Task: estimate the DFT (r2SCAN) result for Pt7V [No. 225].
Answer: atomic volume 15.2 A^3/atom